Computed values

Within PBEsol, Sc2AsSe (space group #166) is found to have a net magnetic moment μ of 0.0 Bohr magnetons per atom. ReSr2N3 (space group #15) was studied in r2SCAN, where its shear modulus equals 61 GPa and its Young's modulus equals 153 GPa.